Computed values

According to DD-r2SCANH, LiSiON [Pca21] has a calculated electronic band gap of 8.81 eV. At the r2SCAN, quasi-harmonic to first order level, La₄Si₃ [I4̄3d, No. 220] shows a mean linear thermal expansion coefficient at 300 K from r2SCAN of 9.3 ×10⁻⁶ K⁻¹, a mean α_L (r²SCAN, 300–1000 K) of 9.3 ×10⁻⁶ K⁻¹, a thermodynamic Gruneisen parameter γ_th at T = 300 K from the r2SCAN meta-GGA of 1.05 and a thermal pressure coefficient αK_T at 300 K calculated with r²SCAN of 1.42 MPa/K. According to hybrid DFT (HSE06), Dy2MgO2Cl4 [P-3m1] (remark: 4f levels left out) has a calculated E_g^dir of 6.35 eV. According to DFT (r2SCAN), BaPt3P [P4/nmm] has a formation energy from the elements of -0.86 eV per atom. According to r2SCAN+rVV10, TiCuKTe₃ [Cmcm, No. 63] has a density of 5.40 g/cc, an energy relative to competing phases of 31 meV/atom, a cohesive energy (E_coh) of 3.70 eV per atom and a N(E_F) of 0.10 per eV per atom. When LiF (NaCl structure, Fm-3m) is measured, the band gap is 13.6 eV. According to r2SCAN+rVV10, wurtzite lithium fluoride [P6₃mc, No. 186] has a calculated E_g^dir of 8.54 eV. At the DFT (r2SCAN) level, AgPdCa [Pnma, No. 62] shows a magnetic moment of 0.00 μB/atom. At the DFT (r2SCAN) level, ordered Ba₀.₅Sr₀.₅S [R3̄m, No. 166] shows a formation energy from the elements of -2.43 eV per atom. According to DFT (r2SCAN), Al₄Zr₅ [P6₃/mcm, No. 193] has a density of 5.24 g/cc, an energy relative to competing phases of 64 meV/atom, a cohesive energy (E_coh) of 5.21 eV per atom and a N(E_F) of 0.68 per eV per atom. At the r2SCAN+rVV10 level, SrGeF4 [P4/nmm] shows a formation energy from the elements of -3.24 eV per atom. Experimentally, PtTe2 (P-3m1) has a density of 10.16 g/cm³ (moncheite). At the r2SCAN+rVV10 level, moncheite (platinum ditelluride) shows a density of 9.96 g/cc, an energy relative to competing phases of -80 meV/atom, a cohesive energy (E_coh) of 4.10 eV per atom and a N(E_F) of 0.41 per eV per atom. According to r2SCAN+rVV10, KSn2Sb2 [R-3m] has a volume per atom of 33.2 Å³/atom. When Be2Rh (phase not stated) is measured, the density is 6.775 g/cm³ (X-ray density). At the DFT (PBE) level, Be₂Rh [I4/mmm, No. 139] shows a density of 6.71 g/cc, an energy relative to competing phases of -12 meV/atom, a cohesive energy (E_coh) of 4.90 eV per atom and a N(E_F) of 0.20 per eV per atom. Experiment gives NaOH (rhombic, Cmcm) a formation enthalpy of -425 kJ/mol (298 K). At the DFT (r2SCAN) level, sodium hydroxide [Pbcm, No. 57] shows a formation energy from the elements of -1.44 eV per atom. According to r2SCAN, of the electrons alone, at long wavelengths, TaK₇As₄ [Pmn2₁, No. 31] has a birefringence magnitude of 0.033 and an optical refractive index of 2.286. At the DFT (r2SCAN) level, ReMoB₂ [Amm2, No. 38] shows a formation energy from the elements of -0.32 eV per atom. At the r2SCAN+rVV10 with independent particles and r2SCAN+rVV10's gap, at long wavelengths level, Ir₂Sn₃Te₃ [R3̄, No. 148] (gap: own, wavelength: 589, thickness: 500) shows a static refractive index in the independent-particle approximation of 4.33 and an IPA birefringence Δn(0) in the static limit of 0.158. In the lab, BaLi2GeSe4 (I-42m) shows a density of 4.431 g/cm³ (tetragonal, calculated from X-ray cell). According to DFT (r2SCAN), BaLi₂GeSe₄ [I4̄2m, No. 121] has a density of 4.33 g/cc, an energy relative to competing phases of -24 meV/atom and a cohesive energy (E_coh) of 3.74 eV per atom. At the r2SCAN, of the electrons alone, at long wavelengths level, Al₂YAsSe₆ [P1, No. 1] shows an optical refractive index of 2.606 and a birefringence magnitude of 0.400. As measured, V2O5 (orthorhombic, Pmmn) has a cohesive energy of 3802 kJ/mol (atomization energy at 0 K). As measured, V2O5 (shcherbinaite, Pmmn) has a density of 3.36 g/cm³ (synthetic). According to DFT (r2SCAN), ζ-V2O5 [C2/m] has a density of 3.46 g/cc, an energy relative to competing phases of 32 meV/atom and a cohesive energy (E_coh) of 5.81 eV per atom. According to DFT (r2SCAN), ZnK₂OS [Ima2, No. 46] has a formation energy from the elements of -1.34 eV per atom. At the r2SCAN+D4 level, TiNbS6 [Cm] shows a volume per atom of 19.0 Å³/atom. According to DFT (r2SCAN), HfTiMoB2 [Amm2] has a calculated electronic band gap of 0.00 eV. At the hybrid DFT (HSE06) level, anhydrite-type sodium perchlorate shows a calculated E_g^dir of 8.23 eV.